bcc W symmetric tilt Σ9 (114)/[1-10] GB with S solute, solute coverage of one atom per 0.85 nm²; r²SCAN (remark: not checked against measurements); free surface segregation energy E_seg (bulk W substitutional reference, most stable site on either fracture surface, exothermic negative) -6.32 eV